At the r2SCAN with semicore states level, an O atom (bonded to 3 In and 1 Zn at 2.12 to 2.32 Å) in amorphous In-Zn oxide (In:Zn = 1:1) (defect-free, quenched sample 4) (remark: such values missed their lab check; a learned potential made the glass) shows a ¹⁷O quadrupole coupling constant (C_Q) of 2.98 MHz.
According to HSE06 on r2SCAN geometries, an O atom (bonded to 1 In, 1 Ga and 2 Zn; 3.62 Å from the defect) at interstitial H (charge +1; as a hydroxyl; nearest metals Zn at 2.4 Å, Zn at 2.5 Å, Ga at 2.6 Å, In at 2.8 Å and Zn at 2.8 Å) in amorphous InGaZnO4 cooled from the melt at 270 K/ps (remark: such values missed their lab check; a learned potential made the glass; includes a lasting rearrangement of the glass) has a ¹⁷O quadrupole coupling constant (C_Q) of -1.53 MHz.
At the r2SCAN level, an O atom (bonded to 3 Ga; 2.88 Å from the defect) at an O vacancy holding one H (charge +1; as H on metal; the missing O was bonded to 3 Ga; nearest metals Ga at 1.7 Å, Ga at 1.9 Å, Ga at 2.1 Å, Ga at 3.3 Å and Ga at 3.4 Å) in amorphous form of Ga2O3 (remark: such values missed their lab check; a learned potential made the glass) shows a ¹⁷O quadrupole coupling constant (C_Q) of 4.77 MHz and a quadrupolar asymmetry parameter η_Q of 0.14.
According to r2SCAN, an O atom (bonded to 1 In, 1 Ga and 1 Zn; 3.23 Å from the defect) at an O vacancy (charge 0; the missing O was bonded to 1 In, 1 Ga and 1 Zn; nearest metals Ga at 1.4 Å, In at 1.8 Å, Zn at 2.4 Å, Zn at 3.2 Å and Zn at 3.3 Å) in amorphous 1:1:2 indium-gallium-zinc oxide (remark: such values missed their lab check; a learned potential made the glass) has a ¹⁷O quadrupole coupling constant (C_Q) of 5.49 MHz and a quadrupolar asymmetry parameter η_Q of 0.65.
According to r2SCAN, an O atom (bonded to 3 Ga; 3.89 Å from the defect) at interstitial H (charge -1; as H on metal; nearest metals Zn at 1.7 Å, Zn at 1.7 Å, Ga at 2.8 Å, Ga at 3.0 Å and Ga at 3.4 Å) in amorphous 1:3:2 indium-gallium-zinc oxide (remark: such values missed their lab check; a learned potential made the glass; usually not the lowest form at this charge) has a ¹⁷O quadrupole coupling constant (C_Q) of 5.61 MHz and a quadrupolar asymmetry parameter η_Q of 0.33.
According to HSE06 on r2SCAN geometries, an O atom (bonded to 1 In and 2 Ga; 3.05 Å from the defect) at an O vacancy (charge 0; the missing O was bonded to 3 In; nearest metals In at 1.7 Å, In at 1.8 Å, In at 2.2 Å, In at 3.2 Å and Ga at 3.6 Å) in amorphous 3:1:1 indium-gallium-zinc oxide (remark: such values missed their lab check; a learned potential made the glass) has a ¹⁷O quadrupole coupling constant (C_Q) of 3.75 MHz.
At the LAK on r2SCAN geometries level, an O atom (bonded to 3 Ga; 3.66 Å from the defect) at interstitial H (charge -1; as a hydroxyl; nearest metals Ga at 2.5 Å, In at 2.6 Å, Ga at 2.7 Å, Ga at 3.0 Å and Ga at 3.1 Å) in amorphous oxide of In and Ga in the atomic ratio 1:5 (remark: such values missed their lab check; a learned potential made the glass; metals trap two of the electrons, and in HSE06 such forms are almost never as stable as charge +1) shows a ¹⁷O quadrupole coupling constant (C_Q) of 4.03 MHz.
At the r2SCAN level, an O atom (bonded to 2 In and 1 Zn; 2.85 Å from the defect) at an O vacancy holding one H (charge +1; as H on metal; the missing O was bonded to 3 In and 1 Zn; nearest metals Zn at 1.8 Å, In at 2.2 Å, In at 2.4 Å, In at 2.6 Å and In at 3.2 Å) in amorphous 2:1:2 indium-gallium-zinc oxide (remark: such values missed their lab check; a learned potential made the glass) shows a ¹⁷O quadrupole coupling constant (C_Q) of -2.97 MHz and a quadrupolar asymmetry parameter η_Q of 0.32.
According to LAK on r2SCAN geometries, an O atom (bonded to 3 In; 3.66 Å from the defect) at an O vacancy (charge +2; the missing O was bonded to 4 In; nearest metals In at 2.2 Å, In at 2.2 Å, In at 2.7 Å, In at 3.4 Å and In at 3.7 Å) in amorphous 4:1:1 indium-gallium-zinc oxide (remark: such values missed their lab check; a learned potential made the glass; includes a lasting rearrangement of the glass) has a ¹⁷O quadrupole coupling constant (C_Q) of 4.05 MHz.
At the r2SCAN level, an O atom (bonded to 2 In and 1 Ga; 2.68 Å from the defect) at an O vacancy holding one H (charge +1; as H on metal; the missing O was bonded to 1 In and 3 Ga; nearest metals Ga at 1.8 Å, In at 2.0 Å, Ga at 2.5 Å, Ga at 2.7 Å and Ga at 3.0 Å) in amorphous oxide of In and Ga in the atomic ratio 1:1 (remark: such values missed their lab check; a learned potential made the glass) shows a ¹⁷O quadrupole coupling constant (C_Q) of 5.73 MHz and a quadrupolar asymmetry parameter η_Q of 0.02.
At the r2SCAN level, an O atom (bonded to 1 In and 2 Zn; 3.45 Å from the defect) at an O vacancy (charge +2; the missing O was bonded to 1 In, 1 Ga and 2 Zn; nearest metals Ga at 1.9 Å, In at 2.4 Å, Zn at 2.4 Å, Zn at 2.9 Å and Zn at 3.0 Å) in amorphous 3:1:2 indium-gallium-zinc oxide (remark: such values missed their lab check; a learned potential made the glass; includes a lasting rearrangement of the glass) shows a ¹⁷O quadrupole coupling constant (C_Q) of 4.33 MHz and a quadrupolar asymmetry parameter η_Q of 0.24.
According to r2SCAN, an O atom (bonded to 2 In and 1 Ga; 2.67 Å from the defect) at an O vacancy holding one H (charge -1; as H on metal; the missing O was bonded to 3 In and 1 Ga; nearest metals Ga at 1.3 Å, In at 1.7 Å, In at 2.6 Å, In at 2.6 Å and In at 3.7 Å) in amorphous oxide of In and Ga in the atomic ratio 3:1 (remark: such values missed their lab check; a learned potential made the glass; metals trap two of the electrons, and in HSE06 such forms are almost never as stable as charge +1) has a ¹⁷O quadrupole coupling constant (C_Q) of 5.55 MHz and a quadrupolar asymmetry parameter η_Q of 0.32.
At the HSE06 on r2SCAN geometries level, an O atom (neighbours Zn at 1.86 Å (which has 3 O), Ga at 1.89 Å (4 O), Zn at 1.95 Å (3 O), Zn at 2.17 Å (3 O); 2.7 Å from the defect) at an O vacancy (charge 0; the missing O was bonded to 1 Ga and 2 Zn; nearest metals Zn at 1.6 Å, Ga at 1.6 Å, Zn at 2.2 Å, Zn at 2.6 Å and Ga at 3.3 Å) in amorphous In-Ga-Zn oxide (In:Ga:Zn = 1:3:6) (remark: such values missed their lab check; a learned potential made the glass) shows a ¹⁷O quadrupole coupling constant (C_Q) of 2.80 MHz and a quadrupolar asymmetry parameter η_Q of 0.84.
According to r2SCAN with semicore states, an O atom (bonded to 1 In and 2 Ga at 1.84 to 2.12 Å) (the higher in coupling of 2 such) in amorphous In-Ga-Zn oxide (In:Ga:Zn = 2:2:1) (defect-free, quenched sample 4) (remark: such values missed their lab check; a learned potential made the glass) has a ¹⁷O quadrupole coupling constant (C_Q) of 6.10 MHz.
According to LAK on r2SCAN geometries, an O atom (bonded to 4 In; 3.19 Å from the defect) at interstitial H (charge -1; as H on metal; nearest metals In at 1.9 Å, In at 2.0 Å, In at 2.8 Å, In at 2.8 Å and In at 3.1 Å) in amorphous In2O3 (remark: such values missed their lab check; a learned potential made the glass; usually not the lowest form at this charge; includes a lasting rearrangement of the glass; the sign means little, as η is near 1) has a ¹⁷O quadrupole coupling constant (C_Q) of -2.38 MHz.
According to HSE06 on r2SCAN geometries, an O atom (neighbours Ga at 1.83 Å (which has 4 O), Zn at 1.94 Å (4 O), Zn at 2.02 Å (4 O); 3.4 Å from the defect) at an O vacancy (charge 0; the missing O was bonded to 1 Ga and 3 Zn; nearest metals Ga at 1.6 Å, Zn at 1.8 Å, Zn at 2.5 Å, Zn at 2.7 Å and Ga at 3.6 Å) in amorphous Ga-Zn oxide (Ga:Zn = 1:1) (remark: such values missed their lab check; a learned potential made the glass) has a ¹⁷O quadrupole coupling constant (C_Q) of 3.95 MHz and a quadrupolar asymmetry parameter η_Q of 0.57.